the aqueous cleavage of the Ge-O bond of Ge(OH)2F-OSiH3 (a cluster model of SiGe's oxide) by H3PO4, 3 further explicit waters, etchant at 1 mol/L, associative path
functional: ωB97M-V/SMD//B3LYP-D4
remark: this method missed its lab check
Gibbs energy of the reactant complex relative to the separated reactants (25 °C): 17.3 kJ/mol
Gibbs energy of the first transition state relative to the separated reactants (Ge-O forms, 25 °C): 23.5 kJ/mol
Gibbs energy of the first intermediate relative to the separated reactants (adduct, 25 °C): 0.9 kJ/mol
Gibbs energy of the second transition state relative to the separated reactants (H transfer, 25 °C): 18.9 kJ/mol
Gibbs energy of the second intermediate relative to the separated reactants (adduct, 25 °C): 18.2 kJ/mol
Gibbs energy of the third transition state relative to the separated reactants (Ge-O breaks, 25 °C): 49.5 kJ/mol

amorphous indium gallium zinc oxide with an atomic ratio of In:Ga:Zn = 5:1:6, O atom (neighbours Zn at 1.96 Å (which has 4 O), Zn at 1.99 Å (5 O), Zn at 2.07 Å (4 O), In at 2.18 Å (5 O)), no defects, quench #4, broadening = 1 eV, energy calibrated to expt. ZnO peak
functional: LAK with a full core hole on r2SCAN geometries
remark: not checked against measurements; a learned potential made the glass
peak cross-section of the O K-edge absorption (1st of 4 peaks): 0.94 Mb
peak cross-section of the O K-edge absorption (2nd of 4 peaks): 1.00 Mb
peak cross-section of the O K-edge absorption (3rd of 4 peaks): 0.49 Mb
peak cross-section of the O K-edge absorption (4th of 4 peaks): 0.51 Mb

loss of chlorine from Al(CH3CH(CH2)CH3)2Cl* to form Al(CH3CH(CH2)CH3)2* and Cl* on aluminum-terminated Al3Ta(110)
functional: harmonic transition-state theory on RPBE//rev-vdW-DF2
log10 of the backward rate constant in s⁻¹ (300 °C, per site at unit coverages): 11.4
log10 of the reaction probability per collision from the gas (300 °C): -7.2

CH3C(CH2)CH3 on the mixed aluminum/cobalt-terminated CoAl (110) surface
functional: detailed balance with unit sticking on rev-vdW-DF2
remark: this method missed its lab check on binding energies
log10 of the desorption rate constant in s⁻¹ (200 °C): 5.2
log10 of the desorption rate constant in s⁻¹ (300 °C): 7.4
log10 of the desorption rate constant in s⁻¹ (400 °C): 8.9

S at the symmetric [1-100] tilt grain boundary with (11-21) boundary plane in hcp Ru, one impurity atom per 0.84 nm²
functional: PBEsol
remark: the same calculation in r2SCAN missed its lab check
segregation energy from a substitutional site in bulk Ru (negative if bound) (most stable site): -1.41 eV

fluorinated In2O3(111) in the bixbyite structure, with 3.4 bridging F nm⁻², after replacing 3.4 O nm⁻² by 2 F each, reaction O(surface) + 2 HF(g) → 2 F(surface) + H2O(g), 1.78 nm² surface cell
functional: rev-vdW-DF2//r2SCAN+rVV10
remark: not checked against measurements; a rebuilt layer, which a real surface needn't reach
mean reaction energy (from zero up to this coverage): -1.12 eV
mean reaction energy (from 2.3 per nm² up to this coverage): -0.99 eV

NiRhAs [#129], r2SCAN-relaxed structure
functional: PBEsol
product ρλ of resistivity and mean free path (constant mean free path, along a): 25.9 ×10⁻¹⁶ Ω m²
product ρλ of resistivity and mean free path (constant mean free path, along c): 38.3 ×10⁻¹⁶ Ω m²
product ρλ of resistivity and mean free path (constant mean free path, from the conductivity's mean over directions): 29.0 ×10⁻¹⁶ Ω m²

PtAl2 (platinum dialuminide) [#225], (111)-oriented surface, outer planes as cut: Pt/Al/Al/Pt at depths of 0.0/0.9/2.6/3.4 Å
functional: RPBE//rev-vdW-DF2
remark: not checked against measurements
surface energy (at mid-range chemical potentials): 1.86 J/m2

the reaction AlBrCl3* → AlBrCl2* + Cl* on Al/Sc-terminated Al3Sc(111)
functional: r2SCAN+rVV10//rev-vdW-DF2
remark: the same calculation in rev-vdW-DF2 missed its lab check
activation barrier from the adsorbed reactant: 0.31 eV

electron-impact cracking of CBrI2 gas to CBrI⁺ + I + 2e⁻
functional: PBE0-D3(BJ)//ωB97X-D3(BJ)
remark: not checked against measurements
thermochemical threshold energy at 0 K: 10.32 eV

gas-phase reaction HfCpCl3 → HfCpCl2 + Cl
functional: a collision-limit estimate on ωB97M-V//PBE0-D3(BJ)
remark: not checked against measurements
log10 of an upper bound on the high-pressure rate constant in s⁻¹ (200 °C): -36.0
log10 of an upper bound on the high-pressure rate constant in s⁻¹ (300 °C): -26.6
log10 of an upper bound on the high-pressure rate constant in s⁻¹ (400 °C): -20.0

gas-phase dissociative ionization e⁻ + BMe(OEt) → BMe⁺ + OEt + 2 e⁻
functional: B2GP-PLYP-D3(BJ)//ωB97X-D3(BJ)
remark: not checked against measurements; a structure keeps a stray imaginary mode
thermochemical threshold energy at 0 K: 13.37 eV

Hf3Ge2 [#127], r2SCAN-relaxed structure
functional: LAK
product ρλ of resistivity and mean free path (constant mean free path, along a): 18.5 ×10⁻¹⁶ Ω m²
product ρλ of resistivity and mean free path (constant mean free path, along c): 13.4 ×10⁻¹⁶ Ω m²
product ρλ of resistivity and mean free path (constant mean free path, from the conductivity's mean over directions): 16.4 ×10⁻¹⁶ Ω m²

reaction Ti(N(CH3)2)3(NH3)(Cp)* → Ti(HN(CH3)2)(N(CH3)2)2(NH2)(Cp)* on N/Ti-terminated TiN(100)
functional: RPBE//rev-vdW-DF2
remark: this method puts whole depositions too far uphill
reaction energy (each species adsorbed separately): -0.17 eV

splitting of surface-bound SiO into adsorbed oxygen and silicon atoms on W(110)
functional: harmonic transition-state theory on optB88-vdW//rev-vdW-DF2
remark: the same calculation in rev-vdW-DF2 missed its lab check on barriers
log10 of the forward rate constant in s⁻¹ (200 °C): 11.7
log10 of the forward rate constant in s⁻¹ (300 °C): 12.0
log10 of the forward rate constant in s⁻¹ (400 °C): 12.1
log10 of the backward rate constant in s⁻¹ (300 °C, per site at unit coverages): 3.4
log10 of the reaction probability per collision from the gas (300 °C): 0.0

hydrogen-free silicon oxycarbide glass with 9 atomic percent carbon (simulated as Si42C10O64), one CH4 molecule, at the bottleneck of one simulation cell, within a ring of 12 Si, 1 C and 11 O, centered 2.7 Å from the nearest atom of the unperturbed glass, shortest contact H···O 2.16 Å
functional: r2SCAN on r2SCAN+rVV10 geometries
remark: not checked against measurements; the glass is a bond-switching model
barrier to permeation (highest point of the easiest path through the glass, relative to the free gas): 0.23 eV
barrier to diffusion (highest point of the easiest path through the glass, relative to the lowest site): 0.33 eV